DFT results

Within PBEsol, Ba2ScBiO6 [Fm-3m] (remark: without LO-TO splitting) is found to have a highest zone-center phonon frequency of 709 cm-1.